First-principles data

At the ωB97M-V/SMD//B3LYP-D4 level, In(OH)$_2$(H$_2$O)–PH$_2$ + H$_3$O⁺(aq) (In–P acid hydrolysis, InP cluster model) (2 further explicit waters, etchant at 1 mol/L, hydrolysis) (remark: this method missed its lab check; includes the metal's uptake of water; the metal may hold too few waters) shows an E$_{el}$(reactant complex) − E$_{el}$(separated reactants) of -108.9 kJ mol⁻¹, an electronic energy of the first transition state relative to the separated reactants (3 H transfers) of -5.0 kJ/mol, an electronic energy of the intermediate relative to the separated reactants (with the bond whole and no new group other than water on the metal) of -72.1 kJ/mol, a ΔE(TS2, In–P cleavage) relative to separated reactants of -56.7 kJ mol⁻¹ and an electronic energy of the product complex relative to the isolated reactants of -66.7 kJ mol⁻¹.
At the r2SCAN+rVV10 level, SiH3(NMe2) adsorbed on α-cristobalite SiO2(101) with 4.9 Cl per nm² (coverage 0.61 per nm², intact) shows a minimum nonbonded Si(ads)···Cl(surf) distance of 3.60 Å.
At the HSE06 hybrid DFT level, a V_Ga + 2H complex near the amorphous HfO$_2$/amorphous InGa$_3$Zn$_2$O$_8$ interface (3.0 Å into the amorphous InGa3Zn2O8 from interface 1) (remark: one site in one model; the defect moves or rebonds away from this site; includes a wider rearrangement of the stack; a lower state of another sort isn't counted; the passivant doesn't stay bonded at the defect; an unsure charge correction; not checked against measurements) shows an energy required to remove 2 H as free atoms, with E$_F$ at the VBM of amorphous InGa$_3$Zn$_2$O$_8$ of 9.71 eV.
According to RPBE on rescaled r2SCAN geometries, the bound vacancy–helium pair in Pd [Fm$\bar{3}$m] (He next to 12 Pd) (remark: not checked against measurements; run without spin, though r2SCAN would give the crystal moments) has a binding energy of interstitial helium to the vacancy excluding ZPE (positive for attraction) of 2.54 eV and a zero-point-corrected vacancy binding energy E$_{bind}$ of interstitial He (ZPE from r2SCAN, positive when binding is favorable) of 2.56 eV.